Calculated properties

Within PW91, Zn2SeTe (11-20) in R3m, No. 160 (4.2 Å film) (remark: doubtful: it includes the strain energy of another functional's geometry) is found to have a surface formation energy of 0.19 J/m^2.